formula, space group, functional, result
Mn2GaAl, P4/mmm, r2SCAN, shortest Mn–Al bond length 2.68 angstrom; shortest Mn–Ga bond length 2.68 angstrom
ZrTi6Pb4, R-3m, r2SCAN, minimum Ti–Ti interatomic distance 2.78 angstrom; shortest Zr–Pb bond length 2.89 angstrom; shortest Ti–Pb bond length 2.91 angstrom
Ba2SnTe5, Pnma, r2SCAN+rVV10, shortest Sn–Te bond length 2.75 angstrom; minimum Te–Te interatomic distance 2.82 angstrom; shortest Ba–Te bond length 3.59 angstrom
PbFCl-type CaBrF, P4/nmm, r2SCAN+rVV10, shortest Ca–F bond length 2.33 angstrom; shortest Ca–Br bond length 3.04 angstrom
Y3AgAu, Cmcm, r2SCAN, shortest Y–Ag bond length 3.08 angstrom; shortest Y–Au bond length 3.11 angstrom
Na2PbVCl8, P2/m, r2SCAN+U+rVV10, shortest V–Cl bond length 2.34 angstrom; shortest Pb–Cl bond length 2.67 angstrom; shortest Na–Cl bond length 2.69 angstrom
DyHo2YN4, P2/m, r2SCAN, shortest Ho–N bond length 2.43 angstrom; shortest Dy–N bond length 2.44 angstrom; shortest Y–N bond length 2.44 angstrom
Nb4FeRu5, C2/m, r2SCAN, shortest Nb–Ru bond length 2.58 angstrom; shortest Nb–Fe bond length 2.63 angstrom; shortest Fe–Ru bond length 2.67 angstrom
Rb2YBiTe4, P2/m, r2SCAN+rVV10, shortest Y–Te bond length 3.11 angstrom; shortest Bi–Te bond length 3.15 angstrom; shortest Rb–Te bond length 3.61 angstrom
LiSr3FeO6, R-3c, r2SCAN+U, shortest Fe–O bond length 1.88 angstrom; shortest Li–O bond length 2.21 angstrom; shortest Sr–O bond length 2.50 angstrom
RbYbInSe3, Cmcm, r2SCAN+rVV10, shortest In–Se bond length 2.55 angstrom; shortest Yb–Se bond length 2.96 angstrom; shortest Rb–Se bond length 3.47 angstrom
NaZn4Sb3, P63/mmc, r2SCAN, minimum Zn–Zn interatomic distance 2.46 angstrom; shortest Zn–Sb bond length 2.59 angstrom; shortest Na–Sb bond length 3.26 angstrom